Calculated properties

According to HSE06, the vacancy-vacancy pair (v_{Ga}–v_{N}) in wurtzite GaN (charge -1, spin 1/2, about C1 symmetry, nucleus: N with 4 Ga at 1.95 to 1.96 Å, 2.98 Å from the atom with the most spin) has an isotropic ¹⁴N hyperfine coupling a of 4.80 MHz, an axial ¹⁴N hyperfine coupling b (A∥ = a + 2b) of 2.08 MHz, a quadrupole coupling eQVzz/h of ¹⁴N of -0.09 MHz, a net spin on the atom (in its Voronoi cell) of 0.036 electrons, a net s spin on the atom (in its PAW sphere) of 0.002 electrons and a net p spin on the atom (in its PAW sphere) of 0.026 electrons. At the optB88-vdW//rev-vdW-DF2 level, WC-type CMo (remark: not checked against measurements) shows a harmonic enthalpy of formation at 298 K of -0.193 eV/atom.